DFT results

amorphous HfO2 surface bearing 6.7 OH groups per nm², methoxo(methyl)bis(methylcyclopentadienyl)hafnium adsorbed on a full inhibitor layer of butanethiol (bound by BuSH + OH* → C4H9S* + H2O; 3.3 per nm²), less one molecule per cell,, 1.19 nm² supercell by HSE06-D3(BJ)//r2SCAN+rVV10 (remark: not checked against measurements; one patch of a glass that a learned potential made) -> molecular adsorption energy (negative if bound) -1.01 eV
the gas-phase dissociative electron attachment e⁻ + GeMe3(tBu) → GeMe2(tBu)⁻ + CH3 by ωB97M-V//ωB97X-D3(BJ) (remark: not checked against measurements) -> thermochemical threshold energy at 0 K 2.10 eV